Simulation summary

We ran hybrid DFT (HSE06) on tetragonal zircon BiVO4 (#141) and found that its theoretical minimum direct band gap is 3.74 eV.